{"compound": "W on In's site with added H near the interface of amorphous Al2O3 on bixbyite In2O3(001)", "system": "6.6 Å into the bixbyite In2O3 from interface 1", "method": "r2SCAN meta-GGA", "remark": "one site in one model; shallow levels aren't counted; the passivant doesn't stay bonded at the defect", "stable defect charge q over the entire band gap of bixbyite-type In₂O₃ [e]": 4}